Simulation summary

According to PBEsol+SOC, CeIrAl4Ga2 [P4/mmm, #123] (1.5 GPa) has a calculated electronic band gap of 0.00 eV.

At the DFT-r2SCAN level, Pd6CoAl2 [Fmmm] (+1% biaxial strain in the (001) plane) shows a calculated electronic band gap of 0.00 eV.

According to revPBE0, Zn3Al2S5Se [R3, #146] (+1% isotropic strain within the (0001) plane) has a calculated electronic band gap of 4.08 eV.

At the HISS+SOC level, C6ClI2N3O6 [C2, #5] shows a calculated electronic band gap of 3.37 eV.

At the DFT-r2SCAN level, Ba2Nb5O9 [P4/mmm] (+2.25% biaxial strain in the (100) plane) shows a calculated electronic band gap of 0.00 eV.

According to DFT-r2SCAN, Ta3Rh5 [Cmmm, #65] has a calculated electronic band gap of 0.00 eV.

At the HSE06+D3(BJ) level, GeSn3S6Te2 [P3m1, #156] shows a calculated electronic band gap of 0.00 eV.

According to DFT-HSE06, Cs3MoO3H3 [R3] has a calculated electronic band gap of 4.11 eV.